DFT results

[HISS + transition-state theory with a kT/h prefactor] near-interface regular oxygen atom, a-SiO2 on a-InGaZnO4, model no. 2, 5.7 Å into the amorphous SiO2 from interface 1, total charge +1, reaction: O-H → H on another O, sought towards the channel's middle (remark: one path at one site in one model; may include a change elsewhere in the stack; not checked against measurements): common logarithm of the forward rate coefficient in s⁻¹, with zero-point correction, at 125 °C = 0.7, common logarithm of the forward rate coefficient in s⁻¹, with zero-point correction, at 400 °C = 5.9, zero-point-corrected log10 of the reverse reaction rate in s⁻¹ at 125 °C = -1.0, zero-point-corrected log10 of the reverse reaction rate in s⁻¹ at 400 °C = 4.9